r²SCAN gives a dilute W solute in 211 MAX phase vanadium aluminum carbide (remark: it replaces V; with a chemical potential of -0.86 eV for the replaced atom) a heat of solution from its element of 0.06 eV. r²SCAN predicts that the (110) surface of Y2Pt2In [P4/mbm] (ending in 2 In over Y) has a work function of 4.17 eV. r2SCAN+rVV10 gives the Sr2Sn(Se4)(OH)6·6H2O (010) surface [P-1] (H termination above half a layer of O and H, from the bulk band edges) an ionization energy of 4.90 eV. r²SCAN predicts that IrMg3O6 [R-3] has a net magnetic moment of 0.00 μB/atom. HSE06 gives a nitrogen dopant on an oxygen site (N_O) in tetragonal double perovskite GaSr2SbO6 (4e Wyckoff site, (x, y, z) = (0, 0, 0.25)) a transition level above valence band (+1/0) of 1.23 eV, a transition level below conduction band (+1/0) of 2.01 eV, a transition level above valence band (0/-1) of 2.14 eV and a transition level below conduction band (0/-1) of 1.09 eV. r²SCAN gives La and Mg on each other's sites in Mg23La6Sb [Fm-3m] (charge: 0) an energy to exchange two nearby atoms of 1.86 eV. r2SCAN with HSE06 band edges predicts that a magnesium dopant on a silicon site (Mg_Si) in β-silicon nitride (remark: further charges may be stable) has a zero phonon line (electron capture at charge -1) of 4.15 eV, a relaxation energy (electron capture at charge -1) of 0.82 eV, a mean phonon energy (electron capture at charge -1) of 93 meV, a lower bound on the Huang Rhys factor (electron capture at charge -1) of 8.9, a classical barrier to nonradiative capture (electron capture at charge -1) of 3.37 eV and an emission peak if radiative (electron capture at charge -1) of 3.33 eV. HSE06 predicts that a tin dopant on a bismuth site (Sn_Bi) in Cu2BiLaO2Se2 [P4mm] has a transition level above valence band (0/-1) of 0.01 eV and a transition level below conduction band (0/-1) of 1.00 eV.